DFT results

Sc4SiS2 (#36); r2SCAN; ΔE_f -1.5 eV/atom
Nb5Ge3 (#140); r2SCAN; ΔE_f -0.5 eV/atom
Li3Ca2SbO6 (#12); r2SCAN; ΔE_f -2.4 eV/atom
NaRh2O4 (Pnma); r2SCAN; ΔE_f -1.2 eV/atom
Cd5Te4S (R3m); HSE06+D3; ΔE_f -0.5 eV/atom
Hf3Te2 (#139); r2SCAN+rVV10; ΔE_f -0.7 eV/atom
Er2FeCo2 (#71); r2SCAN; ΔE_f -0.2 eV/atom
H3PO4 (R3); r2SCAN+rVV10; ΔE_f -1.6 eV/atom [expt.: H3PO4 (monoclinic, P21/c): formation enthalpy = -1279 kJ/mol]
Fe13Ga3 (#38); r2SCAN; ΔE_f -0.1 eV/atom
LiMnAlF6 (#150); r2SCAN+rVV10; ΔE_f -3.5 eV/atom
Sr2Mg(CO3)3 (#159); r2SCAN; ΔE_f -2.4 eV/atom
V2Ru3In (P-3m1); r2SCAN; ΔE_f -0.2 eV/atom
Ca2IrN2 (I4/mmm); r2SCAN; ΔE_f -0.8 eV/atom
MgBeSi2Sb4 (#82); r2SCAN; ΔE_f 0.0 eV/atom
Li2SiS3 (#36); r2SCAN; ΔE_f -1.2 eV/atom
MoAlGe (#153); r2SCAN; ΔE_f -0.3 eV/atom
InV2O6 (#12); r2SCAN; ΔE_f -2.4 eV/atom
Ba4Ta2O9 (P63/m); r2SCAN; ΔE_f -3.2 eV/atom
SmFe2H6 (#191); r2SCAN; ΔE_f -0.3 eV/atom
cubic CsSnCl3 (Pm-3m); r2SCAN+rVV10; ΔE_f -1.7 eV/atom
NaSbSe2 (R-3m); r2SCAN; ΔE_f -0.7 eV/atom
NaCaSiO3(OH) (#4); r2SCAN+rVV10; ΔE_f -2.7 eV/atom
Ti3Nb13 (#38); r2SCAN; ΔE_f 0.0 eV/atom
Ga2SbP (#122); r2SCAN; ΔE_f -0.3 eV/atom
Ca3MgMnO6 (R-3c); r2SCAN+U; ΔE_f -2.9 eV/atom
MnFeGa (#62); r2SCAN; ΔE_f -0.2 eV/atom
Rb2Te2 (P-62m); r2SCAN+rVV10; ΔE_f -1.0 eV/atom
HfSn2F8 (C2/m); r2SCAN+rVV10; ΔE_f -3.2 eV/atom
SrTe2 (#205); r2SCAN+U+rVV10; ΔE_f -1.2 eV/atom
PdIn2 (Fm-3m); r2SCAN; ΔE_f -0.5 eV/atom
Ba2InOsO6 (#225); r2SCAN; ΔE_f -2.2 eV/atom
Fe3GaAl2 (#123); r2SCAN; ΔE_f -0.2 eV/atom